Task: estimate the r2SCAN meta-GGA result for tetragonal TiWAgCu2 intermetallic [#107].
Answer: density of states within about 0.2 eV of the Fermi energy 0.834 states/eV per atom

Q: What does DFT (PBEsol) give for the (010) facet of monoclinic titanium iridium oxide TiIrO4 [#14] (9.7 Å film)?
A: The density of states within about 0.2 eV of the Fermi energy is 0.368 states/eV per atom.

Task: estimate the DFT (PBEsol) result for half-Heusler TiFeSb.
Answer: density of states within about 0.2 eV of the Fermi energy 1.157 states/eV per atom, mean Fermi velocity ⟨vF⟩ 1.854 10⁵ m/s, degree of spin polarisation around EF -65.55 % and max. atomic spin moment ms 0.933 Bohr magnetons

Q: What does DFT (PBEsol) give for the (001) facet of fcc Ag (4.0 Å film)?
A: The density of states within about 0.2 eV of the Fermi energy is 0.314 states/eV per atom.

Task: estimate the rev-vdW-DF2 result for an ultrathin sheet of 3R-NbSe2 (1 layer).
Answer: density of states within about 0.2 eV of the Fermi energy 0.895 states/eV per atom

Task: estimate the DFT (PBEsol) result for a (100) film of NbAsP (about 8 Å thick (on the ordered crystal's own axes), with Sb for the outermost As).
Answer: density of states within about 0.2 eV of the Fermi energy 0.471 states/eV per atom

Q: What does MS2 give for Ta [Im-3m]?
A: The density of states within about 0.2 eV of the Fermi energy is 1.346 states/eV per atom and the mean Fermi velocity ⟨vF⟩ is 5.902 10⁵ m/s.

Task: estimate the DFT (PBEsol) result for the (101) facet of tetragonal strontium cobalt germanide SrCo2Ge2 [#139] (7.5 Å film) (remark: doubtful).
Answer: density of states within about 0.2 eV of the Fermi energy 0.466 states/eV per atom

Q: What does DFT (PBEsol) give for tetragonal TiNbCN [#123]?
A: The density of states within about 0.2 eV of the Fermi energy is 0.389 states/eV per atom and the mean Fermi velocity ⟨vF⟩ is 7.088 10⁵ m/s.

Task: estimate the DFT (PBEsol) result for the (010) facet of orthorhombic platinum palladium silicide PtPdSi2 [#26] (6.0 Å film).
Answer: density of states within about 0.2 eV of the Fermi energy 0.515 states/eV per atom

Q: What does DFT (PBEsol) give for the (110) facet of monoclinic ruthenium cobalt silicide RuCoSi4 [#12] (7.1 Å film)?
A: The density of states within about 0.2 eV of the Fermi energy is 0.470 states/eV per atom.

Task: estimate the DFT (PBEsol) result for the (110) facet of L10 CuNi [#123] (15.7 Å film) (remark: doubtful).
Answer: density of states within about 0.2 eV of the Fermi energy 1.281 states/eV per atom

Q: What does PBE+D3(BJ) give for 2H-TaS2 [#194]?
A: The density of states within about 0.2 eV of the Fermi energy is 0.738 states/eV per atom.

Q: What does DFT (PBE) give for fluorite-type NiSi2?
A: The density of states within about 0.2 eV of the Fermi energy is 0.298 states/eV per atom and the mean Fermi velocity ⟨vF⟩ is 6.909 10⁵ m/s.

Task: estimate the r2SCAN meta-GGA result for Zr2InC MAX phase [#194].
Answer: density of states within about 0.2 eV of the Fermi energy 0.256 states/eV per atom

Q: What does rev-vdW-DF2 give for a sheet of FeS [P4/nmm] (1 layer)?
A: The density of states within about 0.2 eV of the Fermi energy is 0.512 states/eV per atom.

Task: estimate the DFT (PBE) result for the (11-20) surface of VSiC2 [P3m1] (6.2 Å film).
Answer: density of states within about 0.2 eV of the Fermi energy 0.441 states/eV per atom

Task: estimate the DFT-LDA result for the (11-20) surface of Si3CGe2 [P3m1] (7.3 Å film).
Answer: density of states within about 0.2 eV of the Fermi energy 0.229 states/eV per atom

Q: What does DFT (PBE) give for RuCoNi [P21/m]?
A: The density of states within about 0.2 eV of the Fermi energy is 1.443 states/eV per atom, the degree of spin polarisation around EF is -16.63 % and the max. atomic spin moment ms is 1.071 Bohr magnetons.

Q: What does r2SCAN meta-GGA give for rhombohedral tantalum niobium carbide Ta2Nb2C3 [#160]?
A: The density of states within about 0.2 eV of the Fermi energy is 0.271 states/eV per atom.

Q: What does DFT (PBE) give for tetragonal sodium iron arsenide NaFeAs [#129]?
A: The density of states within about 0.2 eV of the Fermi energy is 0.506 states/eV per atom.

Task: estimate the DFT (PBE) result for the (0001) facet of hcp La (18.2 Å film).
Answer: density of states within about 0.2 eV of the Fermi energy 2.111 states/eV per atom

Q: What does r2SCAN meta-GGA give for the (001) facet of tetragonal ruthenium palladium nickel germanide RuPd2NiGe2 [#115] (12.8 Å film)?
A: The density of states within about 0.2 eV of the Fermi energy is 0.819 states/eV per atom.

Task: estimate the DFT (PBE) result for the (11-20) facet of rhombohedral HfZrCN [#160] (8.1 Å film).
Answer: density of states within about 0.2 eV of the Fermi energy 0.255 states/eV per atom